[DFT (PBE)] Fe3Co2Ni (Cmmm), (100)-oriented surface, d_slab = 5.7 Å: work function = 4.5 eV
[DFT (PBEsol)] B2 NiAl, (110)-oriented surface, d_slab = 8.1 Å: surface energy γ = 1.8 J m⁻²
[DFT (PBEsol)] Cd3S2Se (P-3m1) (remark: doubtful: the average over energy may be far from the value at the Fermi level itself, and can even change the other way): density of electronic states g(E) within roughly 0.4 eV on either side of the Fermi level = 0.204 states/eV per atom
[DFT (PBEsol)] C1b NiMnSb, (110)-oriented surface, d_slab = 4.1 Å: surface energy γ = 1.4 J m⁻²
[DFT (PBEsol)] Hf2GeSiO8 (I-4): volume per atom = 10 Å³ per atom
[DFT (PBEsol)] Re (P6_3/mmc): density of electronic states g(E) within roughly 0.2 eV on either side of the Fermi level = 0.707 states/eV per atom, ⟨vF⟩ = 5.446 10⁵ m/s
[SevenNet-l3i5 (machine-learned potential)] baddeleyite-type TaNO, (001)-oriented surface, d_slab = 7.7 Å: surface energy γ = 1.4 J m⁻²
[PBEsol+D3(BJ)] Sn2SiGeSe6S2, sheet: EA = 5.5 eV